DFT results

| Compound | Space group | Method | Result |
|---|---|---|---|
| Ti2MoAl | Fm-3m | PBE | atomic volume 16 Å³ per atom |
| Ba2NbO6Ru | P4/mmm, No. 123 | PBE | total magnetic moment per atom 0.1 Bohr magnetons per atom |
| Co2P2TiZr | P-4m2, No. 115 | r2SCAN | formation energy from the elements -1.0 eV/atom |
| AgCu2Sb | F-43m, No. 216 | PET-OMat-S (machine-learned potential) | C11 62.84 GPa; C12 107.5 GPa; C44 -43.72 GPa |